D019 Ti3In (P63/mmc), Zn substituting for In, 1 in 6 by HSE06 → density of electronic states g(E) within roughly 0.4 eV on either side of the Fermi level 0.731 states/eV per atom
In2GaTe3 (P-3m1) by optB86b-vdW → density of electronic states g(E) within roughly 0.4 eV on either side of the Fermi level 0.446 states/eV per atom